HSE06 on r²SCAN geometries predicts that an Rh atom inserted into amorphous HfO2 (mean over cells' lowest sites) (remark: not checked against measurements; a learned potential made the glass) has a charge-state transition level (+3/+1) referenced to the VBM of 2.11 eV, a charge-state transition level (+1/0) referenced to the VBM of 3.66 eV and a charge-state transition level (0/-1) referenced to the VBM of 3.84 eV.
DD-RSH-CAM predicts that O_P in In4AsP3 (space group P-43m) (an ordered alloy) (remark: a charge may not be stable; this method missed its lab check) has a charge-state transition level (+1/0) referenced to the VBM of 0.98 eV, a charge-state transition level (+1/0) under the CBM of 0.19 eV, a charge-state transition level (0/-1) referenced to the VBM of 1.09 eV and a charge-state transition level (0/-1) under the CBM of 0.09 eV.
r²SCAN with HSE06 band edges gives interstitial B in HfZrO4 (space group P-1) (an ordered alloy) (remark: a lower state may be missing; a charge may not be stable; the host's gap may be too narrow) a charge-state transition level (+1/0) referenced to the VBM of 4.65 eV, a charge-state transition level (+1/0) under the CBM of 0.73 eV, a charge-state transition level (0/-1) referenced to the VBM of 4.75 eV and a charge-state transition level (0/-1) under the CBM of 0.63 eV.
DFT (r2SCAN) predicts that nitrogen substituting for oxygen in amorphous gallium zinc oxide with Ga:Zn = 2:1 (at an O site originally bonded to Ga at 1.94 Å, Zn at 1.97 Å, Zn at 1.98 Å, Ga at 2.13 Å) (remark: a learned potential made the glass; not checked against measurements, and a related check on crystals missed; one site in one model) has a charge-state transition level (+1/-1) referenced to the VBM of 0.23 eV.
DFT (r2SCAN) predicts that Co_i in 4H-SiC (net spin 1 μB at charge 0 and 0 μB at charge -1) (remark: one charge is never the lowest (negative U); this method missed its lab check) has a charge-state transition level (0/-1) referenced to the VBM of 1.38 eV and a charge-state transition level (0/-1) under the CBM of 1.23 eV.
hybrid DFT (HSE06) gives As_O in baddeleyite-type HfO2 (on the O site with 3 Hf neighbours at a mean 2.08 Å, net spin 0 μB at charge +3 and 1 μB at charge +2, in a metastable form at charge +3) (remark: it has rearranged away from the named sites; one charge is never the lowest (negative U)) a charge-state transition level (+3/+2) referenced to the VBM of 2.64 eV and a charge-state transition level (+3/+2) under the CBM of 3.08 eV.
hybrid DFT (HSE06) predicts that P_O in α-quartz SiO2 (space group P3_221) (remark: the host's gap may be too narrow; not checked against measurements) has a charge-state transition level (0/-1) referenced to the VBM of 4.90 eV and a charge-state transition level (0/-1) under the CBM of 2.92 eV.
G₀W₀@r²SCAN + r²SCAN relaxation energies predicts that Bi_Zn in Zn2SnO4 (space group P4_122) (on the 4c site with 4 O neighbours at a mean 1.99 Å) (remark: spin-orbit coupling matters here, and is left out; the host's gap may be too narrow; not converged with the cell's size; not checked against measurements) has a charge-state transition level (+2/+1) referenced to the VBM of 0.71 eV.
hybrid DFT (HSE06) gives In_C in diamond (C) (in its lowest form at each charge) a charge-state transition level (0/-1) referenced to the VBM of 1.64 eV, a pressure derivative of the (0/-1) level position above the valence-band maximum of 2 meV/GPa and a pressure derivative of the (0/-1) level depth below the conduction-band minimum of 3 meV/GPa.
r²SCAN with HSE06 band edges + a polaron self-interaction correction predicts that Ge on As's site in zinc-blende AlAs (space group F-43m) (remark: may be too deep; a charge may not be stable; this method missed its lab check) has a charge-state transition level (0/-1) referenced to the VBM of 0.63 eV and a charge-state transition level (0/-1) under the CBM of 1.46 eV.
r²SCAN+rVV10 with spin–orbit coupling predicts that Nb on Hf's site beside a vacancy of S in free-standing monolayer 1T-HfS2 (remark: such values missed their lab check) has a charge-state transition level (0/-1) referenced to the VBM of 1.88 eV, a charge-state transition level (0/-1) under the CBM of -0.32 eV and an ε(0/-1) vs. vacuum of -4.76 eV.
rev-vdW-DF2 predicts that Ag atom adsorbed on the surface of a freestanding 1T-SnS2 monolayer (remark: a carrier spreads over the cell; such values missed their lab check) has a charge-state transition level (0/-1) referenced to the VBM of 1.73 eV, a charge-state transition level (0/-1) under the CBM of -0.25 eV and an ε(0/-1) vs. vacuum of -5.21 eV.
DD-RSH-CAM predicts that Ta_i in α-quartz GeO2 (space group P3_121) (remark: a lower state may be missing; spin-orbit coupling matters here, and is left out; less sure for a partly filled d or f shell; the host's gap may be too wide; this method missed its lab check) has a charge-state transition level (+3/+1) referenced to the VBM of 5.05 eV and a charge-state transition level (+3/+1) under the CBM of 3.62 eV.
rev-vdW-DF2 predicts that interstitial C inside the layer in free-standing monolayer 2H-WS2 (remark: the same atoms are lower as another defect; one charge is never the lowest in HSE06 (negative U); such values missed their lab check) has a charge-state transition level (+2/+1) referenced to the VBM of 0.10 eV, a charge-state transition level (+2/+1) under the CBM of 1.77 eV, an ε(+2/+1) vs. vacuum of -5.83 eV, a charge-state transition level (+1/0) referenced to the VBM of -0.23 eV, a charge-state transition level (+1/0) under the CBM of 2.09 eV and an ε(+1/0) vs. vacuum of -6.16 eV.
DFT (r2SCAN) predicts that interstitial O in amorphous In-Ga-Zn oxide (In:Ga:Zn = 1:1:4) (at a site where it rests at charge 0 as a peroxide ion, with O bonded to Zn at 1.94 Å, Zn at 2.02 Å, Zn at 2.26 Å, and O bonded to In at 2.11 Å, In at 2.19 Å) (remark: a learned potential made the glass; not checked against measurements, and a related check on crystals missed; one site in one model) has a charge-state transition level (0/-2) referenced to the VBM of 0.58 eV.
r²SCAN with HSE06 band edges gives P_i in InAl7N8 (space group Cm) (an ordered alloy) (remark: a lower state may be missing; the guest may have taken a host atom's site; an unsure finite-size correction; the host's gap may be too narrow) a charge-state transition level (+5/+3) referenced to the VBM of 1.31 eV and a charge-state transition level (+5/+3) under the CBM of 3.22 eV.